According to LDA, the (110) surface of B2 PdCu (Pm-3m) (10.7 Å film) has a γ_surf of 2.12 J/m^2.
According to LDA, a CaGaAl2As(11-20) slab (#156) (8.5 Å thick film) (remark: doubtful: it includes the strain energy of another functional's geometry) has a γ_surf of 0.83 J/m^2.
At the PET-MAD-S 1.6 (machine-learned potential) level, an ordered Mg0.5Cd0.5S(11-20) slab (#166) (7.6 Å thick film) shows a γ_surf of 0.84 J/m^2.
At the MACE-MPA-0 (machine-learned potential) level, the (100) surface of MgCu2O3 (Pmmn) (6.1 Å film) shows a γ_surf of 0.85 J/m^2.
According to PBE, the (11-20) surface of RhCo (P-6m2) (5.2 Å film) (remark: doubtful: it includes the strain energy of another functional's geometry) has a γ_surf of 2.57 J/m^2.
According to CHGNet 0.3.0 (machine-learned potential), a fcc ruthenium(001) slab (3.7 Å thick film) has a γ_surf of 2.20 J/m^2.
According to EAM (force field), a PtAg3Cu4(11-20) slab (#160) (6.8 Å thick film) has a γ_surf of 1.47 J/m^2.
At the MACE-MPA-0 (machine-learned potential) level, the (110) surface of zinc-blende InP (F-43m) (10.4 Å film) shows a γ_surf of 0.57 J/m^2. Measurements on it find a surface energy of 0.86 J/m² ((110) face, fracture surface energy).
According to PBE+D4, a fluorite-type Al2Cu(110) slab (8.1 Å thick film) (remark: doubtful: it includes the strain energy of another functional's geometry) has a γ_surf of 1.70 J/m^2.
At the PBE level, the (001) surface of rock-salt MgSe (Fm-3m) (8.2 Å film) (remark: doubtful: it includes the strain energy of another functional's geometry) shows a γ_surf of 0.32 J/m^2.
At the PBE level, the (11-20) surface of InAl4Sb5 (R3m) (8.9 Å film) shows a γ_surf of 0.47 J/m^2.
According to PBE, a zincblende zinc selenide(110) slab (4.0 Å thick film) (remark: doubtful: it includes the strain energy of another functional's geometry) has a γ_surf of 0.23 J/m^2. When it is measured, the surface energy is 0.6 J/m² ((110) face, fracture energy, fracture experiments).